Computed values

Formula	Symmetry	Theory	Remark	Bulk modulus [GPa]
Hg2Zn2SSe3	R3m	GGA-PBEsol	-	58
Ag2CaSnCl6	R3	HSE	-	28
Cs2Mn4Se3S	Amm2, orthorhombic	GGA-PBEsol	not the ground state	62
SrAuSn	P4/nmm, tetragonal	HSE	-	44
Ti3Al2	R-3m, rhombohedral	GGA-PBEsol	-	117
NiAg4	I4/m, tetragonal	GGA-PBEsol	-	135
Sr3Ga2SnSi	Imm2, orthorhombic	HSE	-	42
NaLiTe	F-43m, cubic	AM05	-	23